We ran CHGNet 0.3.0 (machine-learned potential) on ordered AlP0.75Sb0.25 (space group Cm) (+1.2% shear strain between [010] and [001]) and found that its energy relative to the unstrained cell is 0.180 meV/atom and its shear stress is 0.186 GPa.
When ordered CdSe0.5Te0.5 (space group P-4m2) (+3% biaxial strain in the (001) plane) is calculated with optB88-vdW, the energy relative to the unstrained cell is 5.989 meV/atom and the mean in-plane stress, positive in tension is 0.948 GPa.
When a two-dimensional structure of MoReS4 (+1.6% biaxial strain in its plane) is calculated with PET-OMAD-S (machine-learned potential), the energy relative to the unstrained cell is 5.441 meV/atom and the mean in-plane stress, positive in tension is 1.911 N/m.
When copper cobalt sulfide (CuCo2S4) (space group Fd-3m) (+1.6% biaxial strain in the (001) plane, other dimensions held) is calculated with PET-OMat-S (machine-learned potential), the energy relative to the unstrained cell is 5.263 meV/atom and the mean in-plane stress, positive in tension is 3.345 GPa.
We ran PET-OMat-S (machine-learned potential) on ordered CdS0.5Se0.5 (space group P-4m2) (+1.5% biaxial strain in the (001) plane) and found that its energy relative to the unstrained cell is 1.696 meV/atom and its mean in-plane stress, positive in tension is 0.641 GPa.
When In3As2Sb (space group Imm2) (-3% uniaxial strain along [100], other dimensions held) is calculated with DFT (PBE), the energy relative to the unstrained cell is 7.479 meV/atom and the uniaxial stress, positive in tension is -2.563 GPa.
We ran DFT-LDA on Sr3MgPtO6 (space group R-3c) (+0.8% uniaxial strain along [1-100]) and found that its energy relative to the unstrained cell is 0.384 meV/atom and its uniaxial stress, positive in tension is 1.406 GPa.
When Ga5AlN6 (space group P31m) (+4.5% biaxial strain in the (0001) plane) is calculated with DFT (PBEsol), the energy relative to the unstrained cell is 54.90 meV/atom and the mean in-plane stress, positive in tension is 16.26 GPa.
We ran PET-OMat-S (machine-learned potential) on VTaO4 (space group I4_1md) (+2% biaxial strain in the (001) plane, other dimensions held) and found that its energy relative to the unstrained cell is 12.78 meV/atom and its mean in-plane stress, positive in tension is 8.439 GPa.
When delafossite CuInO2 (space group R-3m) (+0.5% biaxial strain in the (10-10) plane) is calculated with DFT (PBEsol), the energy relative to the unstrained cell is 0.539 meV/atom and the mean in-plane stress, positive in tension is 1.327 GPa.
When AgCrS2 (space group R3m) (+2% biaxial strain in the (0001) plane) is calculated with PET-OMat-S (machine-learned potential), the energy relative to the unstrained cell is 4.949 meV/atom and the mean in-plane stress, positive in tension is 2.112 GPa.
We ran PET-OMat-S (machine-learned potential) on CoFe (space group Cmmm) (+1.5% uniaxial strain along [100]) and found that its energy relative to the unstrained cell is 0.988 meV/atom and its uniaxial stress, positive in tension is 1.841 GPa.
When ordered W0.5Mo0.5STe (space group P-6m2) (-3% uniaxial strain along [1-100]) is calculated with rVV10, the energy relative to the unstrained cell is 10.36 meV/atom and the uniaxial stress, positive in tension is -4.902 GPa.
When In2GaPSb2 (space group I-4m2) (+2% uniaxial strain along [001], other dimensions held) is calculated with PET-OMAD-S (machine-learned potential), the energy relative to the unstrained cell is 2.567 meV/atom and the uniaxial stress, positive in tension is 1.395 GPa.
When ordered PbS0.25Se0.375Te0.375 (space group Pmm2) (+2% uniaxial strain along [001], other dimensions held) is calculated with SevenNet-l3i5 (machine-learned potential), the energy relative to the unstrained cell is 1.981 meV/atom and the uniaxial stress, positive in tension is 0.936 GPa.
When ThSbTe (space group P4/nmm) (+2% biaxial strain in the (100) plane) is calculated with SevenNet-0 (machine-learned potential), the energy relative to the unstrained cell is 4.691 meV/atom and the mean in-plane stress, positive in tension is 1.300 GPa.
When a two-dimensional structure of Ge2SbScSe5 (+1% biaxial strain in its plane) is calculated with PET-OMAD-S (machine-learned potential), the energy relative to the unstrained cell is 1.218 meV/atom and the mean in-plane stress, positive in tension is 1.296 N/m.
When Mg2CdZn3O6 (space group P3m1) (+2.4% biaxial strain in the (11-20) plane, other dimensions held) is calculated with DFT (PBEsol) (remark: doubtful), the energy relative to the unstrained cell is 13.42 meV/atom.
We ran DFT (PBE) on barium antimonate (BaSb2O6) (space group P-31m) (+1.2% biaxial strain in the (0001) plane) and found that its energy relative to the unstrained cell is 3.420 meV/atom and its mean in-plane stress, positive in tension is 2.801 GPa.
We ran DFT-LDA on Ge4N4OS (space group Cm) (-2% uniaxial strain along [010]) and found that its energy relative to the unstrained cell is 3.130 meV/atom, its uniaxial stress, positive in tension is -3.273 GPa and its hole mass (harmonic mean over directions) is 2.515 m_e.
When Tl2CrMnCl6 (space group P4/mmm) (-3% uniaxial strain along [100], other dimensions held) is calculated with PET-OMat-S (machine-learned potential), the energy relative to the unstrained cell is 4.541 meV/atom and the uniaxial stress, positive in tension is -2.015 GPa.
We ran PET-OMat-S (machine-learned potential) on ordered InP0.2Sb0.8 (space group R3m) (+6.75% shear strain between [0001] and [1-100]) and found that its energy relative to the unstrained cell is 7.650 meV/atom and its shear stress is 1.090 GPa.
When ordered In0.6Ga0.4As (space group I-4m2) (-1.5% biaxial strain in the (100) plane, other dimensions held) is calculated with DFT (PBE), the energy relative to the unstrained cell is 5.215 meV/atom and the mean in-plane stress, positive in tension is -2.053 GPa.
We ran DFT (PBE) on LaIr2 (space group Fd-3m) (+1.2% uniaxial strain along [110]) and found that its energy relative to the unstrained cell is 1.515 meV/atom and its uniaxial stress, positive in tension is 2.158 GPa.